Simulation summary

crystal & space group & method & ΔE$_f$ [eV per atom] \\
\hline
Ga4Al4As6BiSb & Pm & r2SCAN & -0.38 \\